Calculated properties

Formula & Space group & Case & Method & Remark & Result \\
\hline
Si$_2$OS$_3$ & P-31m, no. 162 & - & r2SCAN+rVV10 & - & E$_{form}$ -1.28 eV atom⁻¹ \\
Hf$_5$ON$_4$ & I4/m, no. 87 & (310) face & r2SCAN meta-GGA & - & E$_{vac}$ − E$_F$ 2.19 eV \\
PbThTe$_3$ & Fddd, no. 70 & - & r2SCAN meta-GGA & - & net spin moment 0.00 μB/atom \\
MgPd3B & R-3c & - & r2SCAN meta-GGA & - & D$_{calc}$ 8.28 g cm⁻³; E$_{coh}$ per atom 4.51 eV atom⁻¹; total density of states (TDOS) at E$_F$ 0.261 per eV per atom \\
Re$_2$PS$_4$I$_2$ & P-1, no. 2 & - & vdW-DF-cx & - & D$_{calc}$ 5.27 g cm⁻³; energy above the lowest-energy combination of other phases 39 meV atom⁻¹ \\
Ta$_2$WRe & P4/mmm, no. 123 & - & r2SCAN meta-GGA & - & root-mean-square Fermi speed ⟨v_F²⟩^(1/2) 8.63 10⁵ m/s \\
Pt2Ga3 & P63/mmc & (20-21) surface & DFT (PBEsol) & - & surface energy per unit area 1.11 J m-2 \\
Rb$_{12}$Ag$_3$O$_5$ & P321, no. 150 & - & r2SCAN+rVV10 & - & D$_{calc}$ 4.26 g cm⁻³; energy above the lowest-energy combination of other phases 66 meV atom⁻¹; E$_{coh}$ per atom 2.46 eV atom⁻¹; total density of states (TDOS) at E$_F$ 0.13 per eV per atom \\
ScVCrSn & F-43m, no. 216 & - & r2SCAN meta-GGA & - & shear elastic modulus 60 GPa; Young's modulus 148 GPa \\
Cu2AuTaTe4 & P-42m & temperature: 300 & derived from AMSET without the carriers' screening of phonons (r2SCAN's bands fitted to HSE06's, with spin-orbit coupling), and from the phonons' Boltzmann equation (r2SCAN+rVV10) & - & maximum n-type thermoelectric figure of merit at 900 K (κ$_L$ scaled from 300 K) 1.31 \\
WMoSe2S2 & P-6m2 & carriers: electrons, per-atom: 0.05 & DFT (PBEsol) & - & superconducting transition temperature at a doping of 0.05 electrons per atom 11.4 K; anisotropic T$_c$ at a doping of 0.05 electrons per atom 11.4 K; electron-phonon coupling strength with 0.05 extra electrons per atom 1.00; logarithmic average phonon frequency ω$_{log}$ at a doping of 0.05 electrons per atom 13.8 meV \\
Sc$_2$WB$_6$ & Pbam, no. 55 & (311) face & r2SCAN meta-GGA & - & surface energy per unit area 2.50 J m-2 \\
Sc$_2$TcCu & Fm-3m, no. 225 & - & r2SCAN meta-GGA & - & E$_{form}$ -0.24 eV atom⁻¹ \\
NbVN & P4/nmm, no. 129 & - & DFT (PBEsol) & - & E$_{form}$ -0.99 eV atom⁻¹ \\
MnV$_3$Cl$_8$ & P-3m1, no. 164 & temperature: 300 & r2SCAN+U+rVV10 & without scattering by spins & phonon thermal conductivity κ$_{ph}$ in the direction where it is highest, from the Boltzmann equation with r2SCAN+U at 300 K 9.43 W/(m·K); κ$_l$,avg (300 K, isotopically pure, BTE, r²SCAN+U) 6.79 W/(m·K); lattice thermal conductivity along the a axis at 300 K from the Boltzmann transport equation with r2SCAN+U 9.43 W/(m·K); b-axis κ$_L$ at 300 K from the phonon BTE with r2SCAN+U 9.43 W/(m·K); κ$_L$ along c at 300 K (r2SCAN+U, phonon BTE) 1.25 W/(m·K) \\
SiTe2 & I-42d & temperature: 900, bands: hse06, carriers: electrons, doping: 19 & AMSET without the carriers' screening of phonons (r2SCAN's bands fitted to HSE06's, with spin-orbit coupling) & - & μ$_e$ (AMSET, 900 K) 21 cm²/Vs; electron mobility μ$_e$ at 900 K along the second-highest-mobility axis (AMSET) 17 cm²/Vs; POP share of the total electron scattering rate at 900 K (pure crystal) 97 %; Fröhlich scattering rate for electrons in the pristine material at 900 K 123.2 per ps; electron drift mobility μ computed using AMSET at a carrier density of 10¹⁹ cm⁻³ and 900 K 18 cm²/Vs; electrical conductivity at an electron concentration of 10¹⁹ cm⁻³ and 900 K (AMSET) 28 S/cm \\